compound & space group & method & E$_f$ [eV/atom] \\
\hline
Ga$_5$N$_3$O$_3$ & Pmm2, No. 25 & r2SCAN meta-GGA & -1.24 \\